{"formula": "NbCo3", "sg": "R-3m", "xc": "r2SCAN", "Bader volume averaged over Nb sites [Å3]": 12.2, "Bader volume averaged over Co sites [Å3]": 11.8}
{"formula": "NaRhF6", "sg": "C2/m", "xc": "r2SCAN shifted to the HSE06 gap", "refractive index at 589 nm in a direction 11° from the a axis": 1.58, "refractive index along the b axis at 589 nm": 1.91, "refractive index at 23° from [001] at a wavelength of 589 nm": 2.50}